First-principles data

| formula | case | theory | remark | result |
|---|---|---|---|---|
| phosphorus adatom on iridium (111) | - | r2SCAN+rVV10 | not checked against measurements | adatom adsorption energy E_ads (gas-phase atom as zero, negative if bound) -5.740 eV |
| dehydrated amorphous SiO2 surface exposing strained silicon atoms and bearing 1.4 free OH groups per square nanometer | surface Si atom (bonded to 4 O, and to N of the adsorbate; 1.4 Å below the adsorbate-free surface's top heavy atom) beside intact adsorbed Hf(NEtMe)4, 0.69 nm⁻² coverage | r2SCAN on r2SCAN+rVV10 geometries | one small patch, and a learned potential made the glass; the surface is metastable, as it has a lower form; at best metastable, as a reacted form is lower | net Bader charge of the silicon atom in the ground state 3.19 e; final-state partial charge on Si from Bader analysis, including the charge of the core hole 3.20 e |
| gas-phase dissociation AlCl(SMe) → AlCl + SMe | - | B2GP-PLYP-D3(BJ)//ωB97X-D3(BJ) | not checked against measurements | bond dissociation energy at 0 K 1.80 eV |
| Ru(0001)-p(2×2)-O (θ = 1/4, hcp sites) | N atom (bonded to 2 C and Si; one of 2 alike) of intact adsorbed SiMe2(NMe2)2, 0.99 nm⁻² coverage | r2SCAN on r2SCAN+rVV10 geometries | - | net Bader charge of the nitrogen atom in the ground state -1.54 e; final-state partial charge on N from Bader analysis, including the charge of the core hole -1.34 e; Bader electrons gained by the adsorbate upon core-hole creation (overestimates the charge transfer) 0.43 |
| isolated neutral In–Tl atom pair | pair energy minus the sum of the isolated-atom energies, lowest state found | scalar-relativistic PBE0 | not checked against measurements | interaction energy at a separation of 0.4 Å 8651.0 eV; interaction energy at a separation of 0.45 Å 6048.5 eV; interaction energy at a separation of 0.5 Å 4379.2 eV; interaction energy at a separation of 0.6 Å 2463.9 eV; interaction energy at a separation of 0.7 Å 1428.2 eV; interaction energy at a separation of 0.8 Å 851.1 eV |
| bare Mo(110) | F atom (bonded to C; one of 3 alike) of intact adsorbed hexafluorobutadiene, coverage 0.89 per nm² | RPBE ΔSCF on r2SCAN+rVV10 geometries | its lab check passed, but had no case like this; at best metastable, as a reacted form is lower | F 1s core-electron binding energy (CEBE) from E_F on a scale anchored to one measured line 685.98 eV |
| amorphous HfO2 with 6.7 OH/nm² | reaction C4H4N* + H2O → pyrrole + OH* at a full inhibitor layer of pyrrole (bound by pyrrole + OH* → C4H4N* + H2O; 3.3 per nm²), 1.19 nm² surface unit cell, gas-phase pressure of 10 Pa | transition-state theory on ωB97M-V//r2SCAN+rVV10 | r2SCAN+rVV10 missed its lab check on layers' densities and losses; a higher saddle may lie on the way; one patch of a glass that a learned potential made | Arrhenius activation energy for reaction from the adsorbed state (250 °C) 0.75 eV; base-10 logarithm of the unimolecular rate constant from the adsorbed state in s⁻¹ at 250 °C 4.9; log10(k_rev/s⁻¹) at 250 °C 4.0; base-10 logarithm of the reactive sticking coefficient, 250 °C -2.0 |
| reaction SiF(NH2)2(N(SiH3)2) + H2O → SiF(OH)(NH2)2 + SiH3(NHSiH3) in aqueous solution | 1 M undissociated species in pure water, implicit solvent only | ωB97M-V/C-PCM//B3LYP-D4 | checked against only a few measurements | ΔG of reaction (25 °C) -43.6 kJ/mol |
| bare W(110) | dichlorobis(cyclopentadienyl)hafnium adsorbed on a full inhibitor layer of butanethiol (bound by BuSH → C4H9* + S* + ½ H2; 2.7 per nm²), 1.48 nm² cell | transition-state theory on optB88-vdW//r2SCAN+rVV10 | not checked against measurements; with estimated vibrations | Arrhenius activation energy of molecular desorption at 250 °C 0.93 eV; log10 of the molecular desorption rate constant in s⁻¹ at 150 °C 6.6; log10 of the molecular desorption rate constant in s⁻¹ at 250 °C 8.7; log10 of the molecular desorption rate constant in s⁻¹ at 350 °C 10.1 |
| reaction ZrI4* + SiCl3* → ZrI3* + SiCl3I* on Si-terminated ZrSi2(021) (axes c < a < b) | - | rev-vdW-DF2 | this method missed its lab check; close to its periodic image, so may depend on the cell's size; the top lies below the separated reactants or products | E_a relative to separately adsorbed reactants 0.66 eV |
| precursor complex for gas-phase conversion of MoCl5 and Si(NH2)(OSiH3)3 into Mo(NH2)Cl4 and SiCl(OSiH3)3 | doublet; second reactant: a molecular model of an amino group on oxide; surface modeled: silicon oxynitride | PBE0-D3(BJ)//ωB97X-D3(BJ) | not checked against measurements | 298 K enthalpy referenced to the isolated reactants -103.1 kJ/mol |
| Si0.5Ge0.5(100)-2×1 surface with one hydrogen atom bonded to each end of every dimer | reaction Ge-H* + HfCl4 → Ge-Cl* + HfHCl3, 1.22 nm² surface unit cell, gas-phase pressure of 10 Pa | transition-state theory on HSE06-D3(BJ)//r2SCAN+rVV10 | r2SCAN+rVV10 missed its lab check on sticking probabilities; one random arrangement of the alloy; with estimated vibrations | base-10 logarithm of the unimolecular rate constant from the adsorbed state in s⁻¹ at 250 °C 0.6 |